Computed values

Task: estimate the r2SCAN+rVV10 result for H₂ on clean NiSi(010) (Pnma setting, b the shortest axis) (coverage 0.89 per nm², intact) (remark: the thin slab distorts; the surface is metastable, as it has a lower form).
Answer: shortest bond from adsorbate H to surface Ni 1.69 Å and largest change in H-H bond length on adsorption 0.075 Å

Task: estimate the r2SCAN+rVV10 result for H* on clean Ni(111) (coverage 1.20 per nm²).
Answer: shortest bond from adsorbate H to surface Ni 1.69 Å